| compound | space group | method | remark | result | expt. |
|---|---|---|---|---|---|
| ErNb4C5 | P-1, No. 2 | r2SCAN meta-GGA | 4f moments left out | magnetization M 0.0 μ_B/atom | - |
| ZnSb2 | P42/mnm, No. 136 | r2SCAN+rVV10 | - | ρ 5.06 g/cm^3; decomposition energy (negative if stable) 116 meV/atom; cohesive energy of the solid 2.36 eV per atom | - |
| LiAlSiO4 | I-4, No. 82 | HSE06 hybrid DFT | - | magnetization M 0.0 μ_B/atom | - |
| metacinnabar (mercuric sulfide) | - | r2SCAN meta-GGA | - | ρ 7.42 g/cm^3; decomposition energy (negative if stable) 31 meV/atom; cohesive energy of the solid 1.92 eV per atom | density 7730 kg/m³, or 7.73 g/cm³ (β, 298 K), cohesive energy 95 kcal/mol, or 2.06 eV per atom (four-coordinate structure) |